Calculations on the gas-phase conversion of Mo(CH3O)2F4 to Mo(CH3O)3F3 via protonolysis by CH3OH with release of HF with ωB97X-D3(BJ) yield a reacting Mo-F bond length in reactant 1 of 1.88 angstrom, a BO_Mayer(Mo–F) of the reacting bond in reactant 1 of 0.85, a q(Mo) (Hirshfeld, reactant 1) of 1.05 e, a length of the reacting H–O bond in the second reactant of 0.96 angstrom and a Mayer's bond order for the reacting hydrogen-oxygen bond in the second-listed reactant of 0.98.